Relaxed structures from a DFT study of an O vacancy near the interface of GeO2 on Ge(001)

They can include metastable forms and reference structures, such as a clean host or a free molecule. Learned potentials proposed many of the starting structures, and made any amorphous part.

A reaction's end (Ge124H7O62, charge +1), relaxed in r2SCAN:
193
Lattice="11.3532 0 0 0 11.3532 0 0.4811 -0.3806 28.5721" pbc="T T T"
O 5.011 4.838 0.103
H 4.368 9.272 0.066
O 5.798 0.549 0.569
O 3.164 2.841 0.816
O 8.57 8.244 0.776
H 11.138 5.436 1.016
Ge 7.205 1.373 1.305
Ge 2.029 7.446 1.29
Ge 9.758 9.486 1.294
Ge 1.966 1.667 1.427
Ge 4.282 4.042 1.509
Ge 10.176 4.366 1.528
Ge 3.865 9.178 1.488
Ge 7.443 7.128 1.646
Ge 8.605 11.202 2.644
Ge 0.188 8.411 2.651
Ge 3.047 11.192 2.695
Ge 0.18 2.762 2.755
Ge 5.912 2.795 2.826
Ge 2.946 5.645 2.75
Ge 5.733 8.367 2.863
Ge 8.733 5.608 3.015
Ge 10.071 1.276 4.089
Ge 1.52 9.893 4.145
Ge 4.483 1.267 4.155
Ge 1.55 4.211 4.196
Ge 7.188 9.875 4.173
Ge 7.257 4.179 4.312
Ge 4.396 6.921 4.283
Ge 10.209 7.058 4.26
Ge 3.021 2.739 5.535
Ge 8.708 2.705 5.602
Ge 2.959 8.44 5.584
Ge 8.677 8.472 5.571
Ge 0.113 11.269 5.592
Ge 0.198 5.601 5.685
Ge 5.814 5.556 5.714
Ge 5.85 11.272 5.662
Ge 1.57 1.349 6.972
Ge 10.101 4.156 7.037
Ge 7.271 7.04 7.014
Ge 4.397 9.841 7.027
Ge 10.067 9.861 7.048
Ge 7.285 1.328 7.062
Ge 4.395 4.117 7.071
Ge 1.603 7.023 7.078
Ge 2.972 -0.071 8.412
Ge 0.185 2.751 8.443
Ge 8.67 5.601 8.422
Ge 5.842 8.434 8.446
Ge 8.678 -0.081 8.497
Ge 5.85 2.733 8.472
Ge 3.01 5.583 8.485
Ge 0.144 8.431 8.457
Ge 4.395 1.324 9.858
Ge 10.129 1.34 9.884
Ge 1.578 4.164 9.899
Ge 7.262 4.2 9.856
Ge 4.447 7.008 9.887
Ge 10.073 7.002 9.875
Ge 7.241 9.848 9.9
Ge 1.579 9.857 9.851
Ge 8.713 2.809 11.249
Ge 5.775 -0.099 11.287
Ge 11.536 -0.104 11.299
Ge 3.021 2.751 11.315
Ge 5.849 5.583 11.313
Ge 11.497 5.591 11.293
Ge 8.666 8.422 11.315
Ge 3.017 8.457 11.268
Ge 7.219 1.401 12.566
Ge 1.628 1.284 12.72
Ge 10.107 4.183 12.749
Ge 1.585 7.039 12.656
Ge 7.236 7.008 12.745
Ge 10.115 9.838 12.726
Ge 4.42 4.194 12.761
Ge 4.38 9.854 12.777
Ge 8.6 -0.012 13.945
Ge 5.879 2.738 14.116
Ge 11.579 2.711 14.088
Ge 2.959 5.653 14.126
Ge 8.686 5.634 14.163
Ge 5.786 8.416 14.177
Ge 11.589 8.414 14.159
Ge 2.985 -0.099 14.277
Ge 10.084 1.27 15.383
Ge 7.274 9.901 15.412
Ge 1.61 4.157 15.513
Ge 7.281 4.167 15.544
Ge 4.525 1.3 15.611
Ge 10.172 6.996 15.581
Ge 4.295 7.08 15.663
Ge 1.554 9.822 15.773
Ge 9.146 8.959 16.625
Ge 8.979 2.913 16.775
Ge 5.643 5.441 16.839
Ge 10.868 10.79 16.773
Ge 3.357 3.054 16.866
Ge 11.348 5.306 16.917
Ge 5.979 -0.145 17.006
O 10.092 4.14 17.366
Ge 2.985 8.479 17.362
O 4.491 4.274 17.541
H 6.889 0.745 17.849
O 6.466 6.442 18.104
H 0.611 5.686 18.245
O 8.503 2.132 18.3
O 2.695 2.261 18.311
O 8.413 8.776 18.253
O 10.771 0.166 18.406
Ge 4.573 9.95 18.585
O 2.188 7.49 18.673
O 10.767 7.512 19.36
O 6.745 3.834 19.519
Ge 6.508 6.993 19.729
Ge 9.263 8.353 19.714
O 1.138 9.8 19.711
Ge 8.267 2.964 19.804
O 5.563 8.593 19.753
Ge 1.025 8.056 19.87
Ge 2.623 2.752 19.989
Ge 11.062 10.799 19.961
O 9.607 3.99 20.209
O 1.074 3.464 20.293
O 3.799 4.01 20.3
O 8.047 7.349 20.485
Ge 4.068 -0.041 20.644
O 9.738 9.801 20.58
Ge 5.474 4.249 20.672
H 5.39 8.731 20.715
O 2.911 1.254 20.848
O 5.653 5.99 20.88
O 11.426 0.737 21.029
O 8.063 1.816 21.103
O 5.655 0.529 21.175
Ge 11.008 3.83 21.244
O 1.295 7.706 21.557
O 3.601 10.015 21.739
O 11.129 5.437 21.84
Ge 6.576 1.75 22.025
O 5.845 3.347 22.119
O 5.659 8.343 22.527
O 10.719 2.798 22.616
Ge 11.147 1.107 22.713
Ge 0.466 6.714 22.761
Ge 4.395 9.434 23.179
O 9.905 0.066 23.291
O 3.286 2.727 23.444
O 10.412 7.481 23.517
O 6.969 1.406 23.668
O 7.699 6.363 23.668
O 1.181 0.919 23.757
H 3.89 3.397 23.784
Ge 6.113 7.111 23.752
O 4.659 6.098 23.927
O 1.699 6.212 23.895
O 3.208 8.578 24.111
O 4.989 10.791 24.086
Ge 6.529 0.03 24.637
Ge 2.076 2.182 24.577
Ge 9.237 6.68 24.574
Ge 3.182 6.884 24.564
O 7.884 10.274 24.661
O 1.035 3.536 24.912
Ge 9.47 -0.324 24.95
O 10.076 5.216 25.041
O 6.018 8.207 25.123
O 10.503 9.746 25.501
H 9.418 0.877 25.87
O 2.867 1.486 25.969
Ge 11.247 4.294 25.977
O 8.73 7.611 25.978
O 6.366 0.657 26.258
O 3.1 6.659 26.291
Ge 7.088 8.006 26.49
O 1.697 10.203 26.456
O 10.369 2.999 26.777
O 0.481 7.723 26.864
Ge 11.534 9.437 26.86
Ge 2.66 0.156 27.071
O 0.834 5.107 27.217
O 6.391 6.598 27.239
Ge 1.737 6.618 27.432
O 6.902 9.447 27.458
O 4.184 10.749 27.478
O 8.132 4.376 27.639
Ge 5.924 10.925 27.55
Ge 9.353 3.233 28.204
Ge 6.949 5.425 28.425
O 10.796 9.911 28.379
O 1.775 0.69 28.48
O 8.581 1.667 28.499

A reaction's end (Ge124H7O62, charge +1), relaxed in r2SCAN:
193
Lattice="11.3532 0 0 0 11.3532 0 0.4811 -0.3806 28.5721" pbc="T T T"
O 5.026 4.821 0.09
H 4.389 9.262 0.079
O 5.791 0.547 0.558
O 3.16 2.841 0.802
O 8.554 8.24 0.77
H 11.129 5.436 1.023
Ge 7.196 1.369 1.306
Ge 2.031 7.462 1.304
Ge 9.742 9.488 1.275
Ge 1.969 1.664 1.42
Ge 4.28 4.04 1.498
Ge 3.873 9.183 1.498
Ge 10.176 4.366 1.55
Ge 7.442 7.122 1.659
Ge 0.179 8.426 2.644
Ge 8.599 11.201 2.641
Ge 2.946 5.646 2.745
Ge 3.05 11.198 2.7
Ge 0.185 2.758 2.757
Ge 5.905 2.798 2.824
Ge 5.733 8.364 2.875
Ge 8.733 5.611 3.032
Ge 10.066 1.276 4.088
Ge 1.515 9.901 4.144
Ge 4.482 1.273 4.16
Ge 1.553 4.212 4.195
Ge 7.188 9.876 4.176
Ge 7.25 4.18 4.315
Ge 4.389 6.919 4.288
Ge 10.21 7.069 4.263
Ge 3.021 2.744 5.54
Ge 8.704 2.708 5.602
Ge 2.952 8.443 5.583
Ge 8.676 8.478 5.577
Ge 0.108 11.274 5.594
Ge 0.199 5.606 5.682
Ge 5.809 5.558 5.72
Ge 5.849 11.276 5.662
Ge 1.566 1.355 6.973
Ge 10.096 4.164 7.033
Ge 7.266 7.046 7.016
Ge 4.392 9.847 7.024
Ge 7.28 1.333 7.065
Ge 4.391 4.121 7.079
Ge 1.598 7.028 7.081
Ge 10.063 9.868 7.053
Ge 2.968 -0.066 8.411
Ge 0.181 2.762 8.441
Ge 8.665 5.609 8.422
Ge 5.834 8.442 8.445
Ge 8.674 -0.074 8.501
Ge 5.845 2.738 8.477
Ge 3.004 5.59 8.49
Ge 11.492 8.436 8.461
Ge 4.384 1.332 9.861
Ge 10.128 1.351 9.882
Ge 1.568 4.174 9.904
Ge 7.258 4.208 9.856
Ge 4.441 7.017 9.888
Ge 10.064 7.01 9.879
Ge 1.577 9.862 9.852
Ge 7.23 9.858 9.9
Ge 8.715 2.822 11.248
Ge 5.765 -0.088 11.289
Ge 11.536 -0.091 11.293
Ge 3.01 2.761 11.319
Ge 5.842 5.592 11.311
Ge 11.487 5.601 11.3
Ge 8.652 8.431 11.314
Ge 3.009 8.46 11.273
Ge 7.216 1.418 12.556
Ge 1.616 1.297 12.728
Ge 1.577 7.042 12.668
Ge 7.225 7.014 12.748
Ge 10.11 9.851 12.709
Ge 4.411 4.206 12.759
Ge 10.099 4.195 12.761
Ge 4.369 9.861 12.778
Ge 8.601 0.004 13.923
Ge 11.567 2.721 14.106
Ge 5.886 2.765 14.104
Ge 2.948 5.65 14.14
Ge 8.674 5.646 14.173
Ge 5.766 8.414 14.177
Ge 11.57 8.432 14.151
Ge 2.977 -0.086 14.275
Ge 10.047 1.297 15.392
Ge 7.287 9.898 15.369
Ge 1.608 4.149 15.546
Ge 4.544 1.315 15.579
Ge 7.25 4.204 15.565
Ge 10.167 7.01 15.584
Ge 4.258 7.095 15.676
Ge 1.51 9.854 15.76
Ge 9.138 8.973 16.622
Ge 8.948 2.945 16.795
Ge 10.833 10.823 16.779
Ge 6.009 -0.132 16.943
Ge 3.387 3.041 16.872
Ge 11.341 5.323 16.928
Ge 5.62 5.484 16.878
Ge 2.904 8.508 17.34
O 10.081 4.16 17.372
O 4.474 4.291 17.563
H 6.91 0.73 17.827
O 6.447 6.436 18.15
O 8.371 8.824 18.233
O 2.839 2.143 18.311
O 8.497 2.191 18.343
H 0.585 5.715 18.261
O 10.716 0.208 18.409
Ge 4.651 9.855 18.467
O 2.112 7.533 18.674
O 10.668 7.522 19.42
O 6.698 3.856 19.526
Ge 6.319 7.153 19.732
Ge 9.155 8.386 19.728
O 5.366 8.654 19.667
O 1.057 9.826 19.683
Ge 8.25 3.054 19.829
Ge 0.936 8.087 19.87
Ge 2.616 2.661 19.969
Ge 10.985 10.823 19.96
O 0.991 3.247 20.109
O 3.731 3.957 20.337
O 9.588 4.093 20.254
Ge 4.186 0.017 20.451
O 7.892 7.442 20.483
Ge 5.409 4.306 20.646
O 9.652 9.842 20.577
O 5.494 6.045 20.829
O 2.924 1.161 20.855
H 4.391 9.133 20.972
O 5.674 0.634 21.149
O 11.381 0.723 21.062
O 8.074 1.933 21.159
Ge 11.062 3.82 21.158
O 11.562 5.396 21.63
O 1.228 7.846 21.584
O 3.96 9.812 21.577
Ge 6.561 1.86 22.035
O 5.817 3.448 22.122
O 10.789 2.868 22.593
O 5.798 8.177 22.582
Ge 11.12 1.155 22.727
Ge 0.489 6.706 22.712
Ge 4.614 9.307 23.229
O 9.834 0.197 23.349
O 3.299 2.673 23.434
O 10.334 7.308 23.41
O 6.919 1.494 23.685
H 3.857 3.402 23.732
O 1.15 0.914 23.77
O 7.688 6.161 23.79
Ge 6.134 6.956 23.836
O 1.669 6.28 23.933
O 4.632 6.02 24.001
O 3.283 8.566 24.047
O 5.047 10.789 23.984
Ge 6.542 0.089 24.625
Ge 2.093 2.148 24.578
Ge 9.245 6.585 24.604
Ge 3.179 6.888 24.585
O 7.877 10.315 24.671
Ge 9.474 -0.312 24.99
O 1.101 3.529 24.955
O 10.119 5.167 25.111
O 6.028 8.149 25.139
O 10.537 9.737 25.439
O 2.887 1.413 25.948
O 8.756 7.619 25.944
H 9.429 0.818 25.995
Ge 11.307 4.259 26.032
O 6.321 0.671 26.253
O 3.096 6.735 26.315
Ge 7.121 8 26.5
O 1.704 10.136 26.481
O 10.425 2.967 26.827
Ge 11.511 9.408 26.843
O 11.789 7.69 26.884
Ge 2.662 0.105 27.071
O 6.437 6.588 27.248
O 0.898 5.09 27.254
O 6.936 9.459 27.438
Ge 1.736 6.636 27.46
O 4.191 10.693 27.457
Ge 5.924 10.915 27.543
O 8.16 4.368 27.642
Ge 9.37 3.219 28.227
O 10.739 9.907 28.338
Ge 6.971 5.405 28.437
O 1.787 0.662 28.476
O 8.579 1.659 28.501

A reaction's end (Ge124H7O62, charge +1), relaxed in r2SCAN:
193
Lattice="11.3532 0 0 0 11.3532 0 0.4811 -0.3806 28.5721" pbc="T T T"
O 5.01 4.828 0.1
H 4.372 9.272 0.073
O 5.78 0.576 0.559
O 3.156 2.84 0.814
O 8.563 8.237 0.778
H 11.133 5.435 1.015
Ge 7.198 1.374 1.304
Ge 2.027 7.45 1.296
Ge 9.748 9.483 1.294
Ge 1.966 1.662 1.432
Ge 4.276 4.038 1.508
Ge 10.176 4.366 1.536
Ge 3.865 9.178 1.495
Ge 7.442 7.121 1.659
Ge 8.595 11.199 2.642
Ge 2.942 5.644 2.749
Ge 0.184 8.414 2.651
Ge 3.048 11.192 2.703
Ge 0.178 2.759 2.756
Ge 5.908 2.797 2.827
Ge 5.731 8.364 2.869
Ge 8.735 5.607 3.026
Ge 10.063 1.274 4.086
Ge 1.516 9.894 4.147
Ge 4.483 1.269 4.159
Ge 1.548 4.21 4.196
Ge 7.183 9.874 4.176
Ge 7.252 4.179 4.315
Ge 4.389 6.918 4.285
Ge 10.209 7.061 4.265
Ge 3.018 2.74 5.537
Ge 8.703 2.704 5.602
Ge 2.953 8.439 5.584
Ge 8.674 8.474 5.573
Ge 0.107 11.271 5.591
Ge 0.196 5.601 5.686
Ge 5.809 5.556 5.716
Ge 5.847 11.273 5.664
Ge 1.564 1.35 6.97
Ge 10.095 4.157 7.034
Ge 7.266 7.042 7.014
Ge 4.391 9.842 7.024
Ge 10.063 9.864 7.049
Ge 7.28 1.329 7.063
Ge 4.391 4.117 7.073
Ge 1.599 7.023 7.079
Ge 2.966 -0.071 8.408
Ge 0.179 2.753 8.44
Ge 8.664 5.602 8.419
Ge 5.835 8.437 8.443
Ge 8.673 -0.08 8.497
Ge 5.845 2.734 8.472
Ge 3.005 5.584 8.486
Ge 11.492 8.432 8.457
Ge 1.573 9.859 9.849
Ge 4.388 1.324 9.854
Ge 10.123 1.344 9.882
Ge 1.57 4.165 9.897
Ge 7.255 4.204 9.854
Ge 4.441 7.012 9.884
Ge 10.066 7.004 9.872
Ge 7.233 9.851 9.897
Ge 8.708 2.814 11.246
Ge 5.768 -0.094 11.285
Ge 11.529 -0.1 11.293
Ge 3.013 2.75 11.309
Ge 5.841 5.587 11.309
Ge 11.49 5.593 11.29
Ge 8.656 8.423 11.308
Ge 3.011 8.459 11.266
Ge 7.21 1.411 12.562
Ge 1.619 1.287 12.717
Ge 4.41 4.194 12.749
Ge 10.099 4.189 12.749
Ge 1.58 7.038 12.653
Ge 7.227 7.011 12.742
Ge 10.106 9.839 12.713
Ge 4.374 9.856 12.773
Ge 8.595 -0.008 13.929
Ge 11.573 2.718 14.086
Ge 5.87 2.754 14.11
Ge 2.952 5.646 14.12
Ge 11.575 8.415 14.145
Ge 8.675 5.637 14.163
Ge 5.777 8.416 14.175
Ge 2.977 -0.096 14.267
Ge 10.072 1.277 15.37
Ge 7.272 9.908 15.396
Ge 1.599 4.161 15.52
Ge 4.513 1.316 15.592
Ge 7.255 4.19 15.552
Ge 10.161 7.004 15.578
Ge 4.282 7.069 15.654
Ge 1.536 9.822 15.752
Ge 9.146 8.976 16.613
Ge 8.957 2.918 16.755
Ge 10.866 10.804 16.758
Ge 3.354 3.06 16.866
Ge 11.327 5.31 16.918
Ge 5.64 5.471 16.879
Ge 5.949 -0.137 16.965
Ge 2.935 8.451 17.322
O 10.074 4.137 17.36
O 4.486 4.274 17.544
H 6.849 0.727 17.851
O 6.45 6.401 18.173
O 8.418 8.823 18.239
O 8.498 2.138 18.296
O 2.715 2.25 18.321
H 0.574 5.679 18.255
O 10.795 0.182 18.396
Ge 4.652 9.786 18.495
O 2.141 7.469 18.645
O 10.728 7.521 19.387
O 6.731 3.824 19.521
O 5.613 8.757 19.617
Ge 6.392 7.185 19.734
Ge 9.222 8.375 19.719
O 1.141 9.788 19.701
Ge 8.275 3.001 19.779
Ge 1.002 8.041 19.862
Ge 11.07 10.798 19.945
Ge 2.657 2.765 19.989
O 9.617 3.998 20.227
O 1.087 3.428 20.304
O 3.79 4.059 20.299
Ge 3.925 -0.164 20.494
O 7.979 7.42 20.482
Ge 5.467 4.345 20.631
O 9.718 9.842 20.559
H 6.435 0.017 20.714
O 3.063 1.306 20.883
O 5.606 6.069 20.863
O 11.507 0.708 21.026
O 5.722 0.519 21.142
O 8.043 1.818 21.073
Ge 11.028 3.822 21.252
O 1.288 7.702 21.55
O 3.54 10.059 21.76
O 11.158 5.417 21.866
Ge 6.624 1.882 22.08
O 5.812 3.408 22.095
O 10.711 2.768 22.599
O 5.715 8.324 22.554
Ge 11.2 1.093 22.702
Ge 0.481 6.715 22.772
Ge 4.428 9.408 23.109
O 9.949 0.059 23.275
O 3.333 2.764 23.5
O 10.426 7.472 23.534
O 1.236 0.925 23.74
O 6.963 1.446 23.693
O 7.71 6.355 23.722
H 3.837 3.519 23.828
Ge 6.133 7.129 23.799
O 1.724 6.226 23.902
O 4.683 6.105 23.984
O 5.031 10.808 23.967
O 3.245 8.594 24.092
Ge 6.531 0.015 24.621
Ge 2.101 2.188 24.593
Ge 9.254 6.681 24.604
Ge 3.201 6.911 24.576
O 7.908 10.295 24.614
Ge 9.493 -0.314 24.933
O 1.028 3.521 24.909
O 10.09 5.213 25.063
O 6.051 8.233 25.168
O 10.507 9.75 25.499
H 9.436 0.894 25.842
O 2.869 1.474 25.987
Ge 11.263 4.289 25.993
O 8.76 7.616 26.011
O 6.356 0.633 26.24
O 3.102 6.708 26.305
Ge 7.118 8.007 26.529
O 1.694 10.184 26.463
O 10.384 2.996 26.794
O 0.46 7.714 26.881
Ge 11.524 9.43 26.866
Ge 2.663 0.133 27.076
O 0.87 5.099 27.218
O 6.406 6.602 27.266
Ge 1.739 6.628 27.441
O 6.942 9.46 27.487
O 4.191 10.719 27.456
O 8.134 4.37 27.644
Ge 5.928 10.914 27.551
Ge 9.357 3.229 28.214
Ge 6.953 5.413 28.44
O 10.779 9.912 28.378
O 1.784 0.662 28.49
O 8.584 1.662 28.5

A reaction's end (Ge124H7O62, charge +1), relaxed in r2SCAN:
193
Lattice="11.3532 0 0 0 11.3532 0 0.4811 -0.3806 28.5721" pbc="T T T"
O 5.013 4.823 0.1
H 4.371 9.264 0.068
O 5.788 0.569 0.574
O 3.161 2.829 0.815
O 8.566 8.229 0.782
H 11.144 5.426 1.021
Ge 7.208 1.37 1.307
Ge 2.03 7.441 1.288
Ge 9.753 9.473 1.296
Ge 1.969 1.652 1.431
Ge 4.281 4.029 1.506
Ge 10.181 4.357 1.532
Ge 3.868 9.167 1.49
Ge 7.446 7.111 1.657
Ge 0.189 8.403 2.649
Ge 8.601 11.19 2.643
Ge 2.944 5.635 2.744
Ge 3.052 11.181 2.699
Ge 0.182 2.749 2.755
Ge 5.914 2.79 2.827
Ge 5.734 8.353 2.865
Ge 8.74 5.595 3.024
Ge 10.069 1.262 4.085
Ge 1.521 9.882 4.144
Ge 4.489 1.257 4.155
Ge 1.553 4.198 4.193
Ge 7.188 9.862 4.171
Ge 7.258 4.169 4.315
Ge 4.394 6.906 4.28
Ge 10.215 7.049 4.262
Ge 3.023 2.727 5.533
Ge 8.708 2.691 5.6
Ge 2.958 8.425 5.58
Ge 8.678 8.46 5.569
Ge 0.113 11.257 5.588
Ge 5.813 5.545 5.713
Ge 0.201 5.587 5.683
Ge 5.852 11.259 5.66
Ge 1.57 1.335 6.967
Ge 10.101 4.142 7.031
Ge 7.271 7.029 7.01
Ge 4.398 9.826 7.019
Ge 10.068 9.849 7.045
Ge 7.286 1.313 7.06
Ge 4.396 4.103 7.069
Ge 1.605 7.008 7.076
Ge 2.974 -0.088 8.401
Ge 0.184 2.737 8.438
Ge 8.669 5.587 8.413
Ge 5.84 8.422 8.44
Ge 8.68 -0.095 8.495
Ge 5.849 2.718 8.468
Ge 3.01 5.568 8.484
Ge 0.144 8.416 8.452
Ge 4.392 1.305 9.849
Ge 7.263 4.185 9.847
Ge 1.582 9.841 9.842
Ge 10.129 1.327 9.881
Ge 1.576 4.146 9.895
Ge 4.448 6.994 9.881
Ge 10.072 6.985 9.865
Ge 7.239 9.835 9.893
Ge 8.712 2.798 11.246
Ge 0.19 -0.116 11.288
Ge 5.775 -0.11 11.28
Ge 3.017 2.727 11.307
Ge 5.848 5.565 11.302
Ge 11.492 5.573 11.285
Ge 3.015 8.44 11.263
Ge 8.661 8.403 11.301
Ge 7.21 1.398 12.563
Ge 1.583 7.014 12.646
Ge 1.624 1.269 12.724
Ge 4.42 4.168 12.743
Ge 10.105 4.169 12.75
Ge 7.237 6.985 12.733
Ge 10.118 9.819 12.698
Ge 4.38 9.841 12.765
Ge 8.615 -0.019 13.908
Ge 5.875 2.739 14.124
Ge 11.575 2.697 14.094
Ge 2.953 5.61 14.104
Ge 11.575 8.39 14.135
Ge 8.678 5.614 14.164
Ge 5.78 8.39 14.156
Ge 2.995 -0.113 14.273
Ge 10.067 1.26 15.378
Ge 7.305 9.869 15.351
Ge 1.613 4.133 15.524
Ge 4.521 1.3 15.619
Ge 7.268 4.17 15.566
Ge 4.292 7.026 15.627
Ge 10.17 6.974 15.574
Ge 1.532 9.806 15.734
Ge 9.158 8.945 16.606
Ge 8.959 2.897 16.788
Ge 10.863 10.78 16.75
Ge 6.032 -0.141 16.928
Ge 3.357 3.048 16.907
Ge 11.342 5.288 16.916
Ge 5.649 5.452 16.889
Ge 2.901 8.393 17.287
O 10.106 4.101 17.357
O 4.478 4.281 17.56
H 6.927 0.656 17.873
H 0.584 5.679 18.249
O 6.428 6.438 18.16
O 8.409 8.816 18.223
O 8.465 2.152 18.327
Ge 4.782 9.61 18.296
O 10.776 0.171 18.374
O 2.711 2.292 18.385
O 2.135 7.472 18.653
O 10.72 7.53 19.368
H 4.05 10.942 19.4
O 6.706 3.863 19.54
O 5.569 8.727 19.599
Ge 6.395 7.171 19.747
Ge 9.214 8.387 19.711
O 1.123 9.803 19.703
Ge 8.237 3.016 19.818
Ge 0.985 8.061 19.861
Ge 11.05 10.813 19.937
Ge 2.598 2.878 20.029
O 9.586 4.041 20.198
O 1.053 3.614 20.281
O 3.799 4.095 20.355
O 7.979 7.426 20.477
O 9.716 9.84 20.558
Ge 5.478 4.366 20.703
Ge 3.989 0.173 20.911
O 5.598 6.1 20.889
O 11.417 0.768 20.987
O 2.797 1.423 20.998
O 8.053 1.895 21.147
O 5.603 0.74 21.202
Ge 10.975 3.894 21.249
O 1.283 7.699 21.54
O 3.564 10.117 21.814
O 11.037 5.475 21.919
Ge 6.584 1.899 22.095
O 5.885 3.507 22.176
O 10.736 2.82 22.596
O 5.723 8.335 22.563
Ge 11.184 1.134 22.68
Ge 0.468 6.741 22.783
Ge 4.46 9.42 23.154
O 9.958 0.087 23.281
O 3.373 2.755 23.528
O 10.453 7.526 23.587
O 1.241 0.95 23.696
O 6.965 1.485 23.719
O 7.731 6.374 23.725
Ge 6.146 7.129 23.8
H 3.923 3.459 23.894
O 1.732 6.224 23.879
O 4.696 6.105 23.983
O 5.039 10.813 24.031
O 3.25 8.591 24.09
Ge 6.551 0.061 24.637
Ge 2.104 2.189 24.585
Ge 9.268 6.703 24.617
Ge 3.207 6.904 24.564
O 7.917 10.324 24.645
Ge 9.505 -0.284 24.938
O 1.039 3.527 24.909
O 10.098 5.229 25.072
O 6.055 8.231 25.171
O 10.518 9.777 25.505
H 9.462 0.925 25.846
O 2.85 1.46 25.983
Ge 11.268 4.293 25.988
O 8.764 7.628 26.029
O 6.368 0.656 26.268
O 3.099 6.702 26.294
Ge 7.119 8.014 26.534
O 1.714 10.155 26.484
O 10.39 2.998 26.789
O 11.804 7.707 26.88
Ge 11.526 9.426 26.867
Ge 2.662 0.125 27.08
O 0.874 5.095 27.221
O 6.408 6.604 27.27
Ge 1.738 6.627 27.432
O 6.934 9.46 27.499
O 4.196 10.731 27.477
O 8.135 4.363 27.642
Ge 5.933 10.923 27.558
Ge 9.362 3.227 28.208
Ge 6.956 5.409 28.436
O 10.785 9.905 28.384
O 1.779 0.66 28.491
O 8.596 1.658 28.504
